{"formula": "bare monoclinic ZrO2(-111)", "case": "surface Zr atom (bonded to 5 O, and to O of the adsorbate; 1.0 Å below the adsorbate-free surface's top heavy atom) beside reacted tBuOH (split into C4H9O (on Zr) and H (on O)), coverage 0.75 per nm²", "xc": "r2SCAN+rVV10", "remark": "other products may be lower", "minimum bond distance r_min(Zr–O) [angstrom]": 2.05, "length of the longest zirconium–oxygen bond [angstrom]": 2.24, "d(Zr–O_ads) [angstrom]": 2.00}